Computed values

erbium arsenide in F-43m
functional: SevenNet-0 (machine-learned potential)
energy relative to the rock-salt phase: 458.6 meV atom⁻¹

wurtzite magnesium oxide in P63mc
functional: DFT (PBE)
energy relative to the rock-salt phase: 71.99 meV atom⁻¹

tantalum carbide in P63/mmc
functional: DFT (PBE)
remark: doubtful: it includes the strain energy of another functional's geometry
energy relative to the rock-salt phase: 177.1 meV atom⁻¹

germanium telluride in P63mc
functional: rev-vdW-DF2
energy relative to the rock-salt phase: 167.9 meV atom⁻¹

cesium chloride in F-43m
functional: PET-MAD-S 1.6 (machine-learned potential)
energy relative to the rock-salt phase: 123.6 meV atom⁻¹

hafnium nitride in F-43m
functional: DFT-LDA
remark: doubtful: it includes the strain energy of another functional's geometry
energy relative to the rock-salt phase: 393.8 meV atom⁻¹

anti-NiAs-type niobium nitride
functional: DFT (PBE)
remark: doubtful: it includes the strain energy of another functional's geometry
energy relative to the rock-salt phase: -158.9 meV atom⁻¹

CsCl-type lead selenide
functional: rVV10
energy relative to the rock-salt phase: 230.3 meV atom⁻¹

B2 NaCl in Pm-3m
functional: r2SCAN meta-GGA
remark: doubtful: it includes the strain energy of another functional's geometry
energy relative to the rock-salt phase: 153.9 meV atom⁻¹

RbF in F-43m
functional: r2SCAN meta-GGA
energy relative to the rock-salt phase: 122.4 meV atom⁻¹

α-germanium selenide
functional: DFT (PBE)
remark: doubtful: it includes the strain energy of another functional's geometry
energy relative to the rock-salt phase: -0.99 meV atom⁻¹

calcium sulfide in P63/mmc
functional: DFT-LDA
remark: doubtful: it includes the strain energy of another functional's geometry
energy relative to the rock-salt phase: 171.9 meV atom⁻¹

CdTe in P63/mmc
functional: PBE+D3
remark: doubtful: it includes the strain energy of another functional's geometry
energy relative to the rock-salt phase: 41.27 meV atom⁻¹

B3 lithium chloride
functional: r2SCAN+D4
energy relative to the rock-salt phase: 16.23 meV atom⁻¹

B2 lithium bromide
functional: SevenNet-0+D3(BJ) (machine-learned potential)
energy relative to the rock-salt phase: 241.8 meV atom⁻¹

rock-salt AgCl in Fm-3m, started as P21/m
functional: PET-OMAD-S+D3(BJ) (machine-learned potential)
energy relative to the rock-salt phase: -0.26 meV atom⁻¹